First-principles data

Compound & Symmetry & Method & Ti 3d partial density of states at the Fermi level per eV per Ti atom & Co 3d partial density of states at the Fermi level per eV per Co atom & Rh 4d partial density of states at the Fermi level per eV per Rh atom & Sn 5s partial density of states at the Fermi level per eV per Sn atom & Sn 5p partial density of states at the Fermi level per eV per Sn atom \\
\hline
TiCoRhSn & F-43m & r2SCAN & 0.39 & 0.083 & 0.12 & 0.003 & 0.058 \\